First-principles data

- SrY2PtO5 (P4/mbm): r2SCAN meta-GGA formation energy -2.93 eV atom⁻¹
- Cu₂La₈Zn (C2/m): r2SCAN meta-GGA formation energy -0.12 eV atom⁻¹
- BaThTe4 (C2/m): r2SCAN+rVV10 formation energy -1.48 eV atom⁻¹
- P₃PtSr₂ (Fmmm): r2SCAN meta-GGA formation energy -1.03 eV atom⁻¹
- Cs4SrSn3Te9 (R3): r2SCAN+rVV10 formation energy -0.91 eV atom⁻¹
- Si₁₁Y₈ (Imm2): r2SCAN meta-GGA formation energy -0.79 eV atom⁻¹
- Ga₆RhY (P4/mmm): r2SCAN meta-GGA formation energy -0.51 eV atom⁻¹
- F₆FeRh (P3̄1c): r2SCAN+U formation energy -2.21 eV atom⁻¹
- AlIr₂Ta (P4/mmm): r2SCAN meta-GGA formation energy -0.90 eV atom⁻¹
- GeSn₃ (P4̄m2): r2SCAN meta-GGA formation energy 0.04 eV atom⁻¹
- NaRh6Si4 (P-6m2): r2SCAN meta-GGA formation energy -0.79 eV atom⁻¹
- RbAgAc2F8 (Pmmm): r2SCAN meta-GGA formation energy -3.67 eV atom⁻¹
- IrLi₂MnO₆ (C2): r2SCAN+U formation energy -1.56 eV atom⁻¹
- Sc6O (P-31m): r2SCAN meta-GGA formation energy -0.90 eV atom⁻¹
- Co₂Ga (I4/mmm): r2SCAN meta-GGA formation energy -0.07 eV atom⁻¹
- As₃Hf₂Ti (P3̄m1): r2SCAN meta-GGA formation energy -1.03 eV atom⁻¹
- BaMgO₈V₂Zn (Iba2): r2SCAN meta-GGA formation energy -2.73 eV atom⁻¹
- La2ONAt (C2/m): r2SCAN+rVV10 formation energy -2.44 eV atom⁻¹
- Gd2GeMoO8 (I-4): r2SCAN meta-GGA formation energy -2.86 eV atom⁻¹
- Cs₂MnSe₄V (Fddd): r2SCAN+rVV10 formation energy -1.21 eV atom⁻¹
- As₄Ca₃Pt₂ (C2/m): r2SCAN meta-GGA formation energy -1.04 eV atom⁻¹
- Mg₃Y₃Zn₈ (Immm): r2SCAN meta-GGA formation energy -0.33 eV atom⁻¹
- AgBr₆K₂La (P2₁/c): r2SCAN+rVV10 formation energy -1.78 eV atom⁻¹
- Ba5Sr12Ca (Cmmm): r2SCAN meta-GGA formation energy 0.00 eV atom⁻¹
- Sr3Mg3Al8 (Immm): r2SCAN meta-GGA formation energy -0.22 eV atom⁻¹
- Hf2GeC (P63/mmc): r2SCAN meta-GGA formation energy -0.89 eV atom⁻¹
- C₂CrLa₂ (P4₂/mnm): r2SCAN meta-GGA formation energy -0.10 eV atom⁻¹
- GeIrLa₄ (P2₁/m): r2SCAN meta-GGA formation energy -0.67 eV atom⁻¹
- Cs₂KNp₃S₈ (R3m): r2SCAN+rVV10 formation energy -1.62 eV atom⁻¹
- Ca₃Mg₂ (Fdd2): r2SCAN meta-GGA formation energy 0.03 eV atom⁻¹
- CIn₂Ti₄ (I4₁/amd): r2SCAN meta-GGA formation energy -0.52 eV atom⁻¹
- CuGaPt₂ (P4/mmm): r2SCAN meta-GGA formation energy -0.52 eV atom⁻¹